First-principles data

Crystal  Symmetry  Method  n  Δn
AsNa  P2₁2₁2₁  r2SCAN, of the electrons alone, at long wavelengths  2.898  0.548